Simulation summary

When an excess helium atom in a-Ru50Ta50 (in one cell, at the highest saddle of the easiest endless path, with nearby atoms Ta 1.81, Ta 2.08, Ru 2.27 Å away) is calculated with DFT (r2SCAN) (remark: a learned potential made the glass), the net Bader charge of the helium atom is -0.15 e, the approximate V̄_He per atom is 6.6 Å^3 and the largest displacement of any host atom (here Ta) is 0.53 Å.
When one He atom in amorphous phase of SnO2 (guest stationary in the most stable position of one cell, its centre 1.9 Å from the nearest atom of the empty glass, nearest guest–host pair He–O at 2.27 Å) is calculated with r2SCAN+rVV10 (remark: a learned potential made the glass), the net Bader charge of the helium atom is -0.03 e, the maximum displacement magnitude among the glass matrix atoms is 0.41 Å and the glass deformation energy E_def is 0.14 eV.